| Formula | Theory | Remark | Result |
|---|---|---|---|
| tetragonal ThOTe(001) grown on rhombohedral RbErS2(0001) | r²SCAN+rVV10 | - | work per unit area to separate the interface into two free surfaces 0.319 J m-2; closest atomic contact across the interface 3.73 Å; interface dipole potential step ΔV 2.91 eV |
| hexagonal AlB2(10-11) grown on tetragonal TlInTe2(100) | r²SCAN+rVV10 | this method failed a lab check: work of separation | work per unit area to separate the interface into two free surfaces 0.502 J m-2 |
| trigonal Rb2PtC2(10-10) grown on hexagonal MoS2(0001) | r²SCAN+rVV10 | - | work per unit area to separate the interface into two free surfaces 0.334 J m-2; closest atomic contact across the interface 3.33 Å; interface dipole potential step ΔV -2.29 eV |
| trigonal HfS2(0001) grown on hexagonal BeO(11-20) | r²SCAN+rVV10 | - | work per unit area to separate the interface into two free surfaces 0.314 J m-2; closest atomic contact across the interface 2.91 Å; interface dipole potential step ΔV -0.182 eV |
| tetragonal NbRu(101) grown on cubic perovskite RbCaF3(110), coincidence cell 4 | r²SCAN+rVV10 | this method failed a lab check: work of separation | work per unit area to separate the interface into two free surfaces 1.19 J m-2 |
| Fm-3m Co2MnSn(100) on Fm-3m Co2MnGa(100), fit 3 | r²SCAN+rVV10 | - | work per unit area to separate the interface into two free surfaces 6.30 J m-2; closest atomic contact across the interface 2.36 Å; ΔΦ (film relative to the substrate) -0.0568 eV |
| face-centered cubic Ag(110) grown on 2H delafossite AgAlO2(10-10) | r²SCAN+rVV10 | this method failed a lab check: work of separation | work per unit area to separate the interface into two free surfaces 1.05 J m-2 |
| Fm-3m Au(111) on Cmc21 Si2N2O(010) | r²SCAN+rVV10 | this method failed a lab check: work of separation | work per unit area to separate the interface into two free surfaces 1.23 J m-2 |
| SiC(110) (F-43m) grown on tetragonal CuInS2(110) | r²SCAN+rVV10 | - | work per unit area to separate the interface into two free surfaces 1.62 J m-2; closest atomic contact across the interface 1.90 Å; interface dipole potential step ΔV -0.234 eV |
| cubic ScPt(110) grown on tetragonal NbAs(103) | r²SCAN+rVV10 | - | work per unit area to separate the interface into two free surfaces 2.25 J m-2; closest atomic contact across the interface 2.49 Å; ΔΦ (film relative to the substrate) -1.22 eV |
| P63/mmc PdTe(10-10) on Fm-3m Cu(111), fit 4 | r²SCAN+rVV10 | - | work per unit area to separate the interface into two free surfaces 1.87 J m-2; closest atomic contact across the interface 2.50 Å; ΔΦ (film relative to the substrate) 0.0397 eV |
| Fm-3m NiSi2(111) on Imm2 Cu2SnTe3(101) | r²SCAN+rVV10 | - | work per unit area to separate the interface into two free surfaces 1.20 J m-2; closest atomic contact across the interface 2.41 Å; ΔΦ (film relative to the substrate) 0.103 eV |
| Ibam SiS2(100) on R-3m Sr3P2O8(0001) | r²SCAN+rVV10 | - | work per unit area to separate the interface into two free surfaces 0.181 J m-2; closest atomic contact across the interface 3.27 Å; interface dipole potential step ΔV 0.106 eV |
| orthorhombic Sr3Sn2O7(100) grown on tetragonal BaHfN2(001) | r²SCAN+rVV10 | - | work per unit area to separate the interface into two free surfaces 1.58 J m-2; closest atomic contact across the interface 2.49 Å; interface dipole potential step ΔV 0.556 eV |
| cubic RbF(100) grown on kesterite-type Cu2ZnSnS4(001), coincidence cell 2 | r²SCAN+rVV10 | - | work per unit area to separate the interface into two free surfaces 0.564 J m-2; closest atomic contact across the interface 1.95 Å; interface dipole potential step ΔV -2.20 eV |
| cubic CdS(100) grown on monoclinic Ga2O3(100) | r²SCAN+rVV10 | - | work per unit area to separate the interface into two free surfaces 0.575 J m-2; closest atomic contact across the interface 2.32 Å; interface dipole potential step ΔV 0.0134 eV |